Computed values

Calculations on a single adatom of Co on the Ir(111) substrate capped with one pseudomorphic Rh layer with r2SCAN+rVV10 (remark: this method missed its lab check on metal adatoms; the added element's arrangement is assumed) yield an adsorption energy from the free atom (negative if bound) of -3.849 eV.
Calculations on an isolated Co adatom on strained Rh(111) (in-plane ε_xx = ε_yy = −3%) with RPBE (remark: the same calculation in r2SCAN+rVV10 missed its lab check on metal adatoms) yield an adsorption energy from the free atom (negative if bound) of -3.112 eV.
With r2SCAN+rVV10, we obtain for a Cl monomer on Cu(110) (remark: not checked against measurements) an adsorption energy from the free atom (negative if bound) of -3.772 eV.
With r2SCAN+rVV10, we obtain for a single Mo adatom on Al(111) with Sn in a quarter of its top layer (remark: this method missed its lab check on metal adatoms; the adatom is metastable, as it's lower once it enters or rearranges the surface; the adatom is partly embedded, or the surface buckles under it; the added element's arrangement is assumed) an adsorption energy from the free atom (negative if bound) of -4.125 eV.
With r2SCAN+rVV10, we obtain for a single Pt adatom on Pt(111) with a quarter monolayer of Cl (remark: this method missed its lab check on metal adatoms; the adatom is metastable, as it's lower once it enters or rearranges the surface; the slab's magnetism may be an artefact; the clean slab's structure differs between functionals; the added element's arrangement is assumed) an adsorption energy from the free atom (negative if bound) of -5.900 eV.
Calculations on a Na monomer on Ta(110) with RPBE (remark: the same calculation in r2SCAN+rVV10 missed its lab check on metal adatoms) yield an adsorption energy from the free atom (negative if bound) of -2.014 eV.
Calculations on a single W adatom on Mo(110) with Ag in a quarter of its top layer with r2SCAN+rVV10 (remark: this method missed its lab check on metal adatoms; the adatom is metastable, as it's lower once it enters or rearranges the surface; the added element's arrangement is assumed) yield an adsorption energy from the free atom (negative if bound) of -6.513 eV.
With r2SCAN+rVV10, we obtain for an isolated W adatom on 2 ML of pseudomorphic Pt on Ru(0001) (remark: this method missed its lab check on metal adatoms; the adatom is metastable, as it's lower once it enters or rearranges the surface; the added element's arrangement is assumed) an adsorption energy from the free atom (negative if bound) of -5.674 eV.
Calculations on a single Cu adatom on monolayer h-BN under 1.5% of biaxial tension with r2SCAN+rVV10 (remark: this method missed its lab check on metal adatoms) yield an adsorption energy from the free atom (negative if bound) of -0.605 eV.
Calculations on a Pb monomer on Os(0001) with RPBE (remark: the same calculation in r2SCAN+rVV10 missed its lab check on metal adatoms) yield an adsorption energy from the free atom (negative if bound) of -3.714 eV.
Calculations on a lone P ad-atom directly on ZrN(100), with no layer in between with RPBE (remark: not checked against measurements; the program warned about an electronic state) yield an adsorption energy from the free atom (negative if bound) of -3.855 eV.
Calculations on a lone P ad-atom directly on GaN(10-10), with no layer in between with PBEsol (remark: not checked against measurements) yield an adsorption energy from the free atom (negative if bound) of -3.049 eV.
Calculations on a single Na adatom on TiN(111), with a full layer of O in the places of the next N with RPBE (remark: the same calculation in r2SCAN+rVV10 missed its lab check on metal adatoms; an idealized termination) yield an adsorption energy from the free atom (negative if bound) of -2.554 eV.
Calculations on a single Sb adatom on 4H-SiC(0001) with one H bonded to each top Si atom with r2SCAN+rVV10 (remark: not checked against measurements; it has partly or wholly broken a bond of the surface) yield an adsorption energy from the free atom (negative if bound) of -1.127 eV.
Calculations on F/1T-PtSe2 monolayer (single adatom) with rev-vdW-DF2 (remark: not checked against measurements) yield an adsorption energy from the free atom (negative if bound) of -2.412 eV.
Calculations on an Al monomer on Fe(100) with RPBE (remark: the same calculation in r2SCAN+rVV10 missed its lab check on metal adatoms) yield an adsorption energy from the free atom (negative if bound) of -3.480 eV.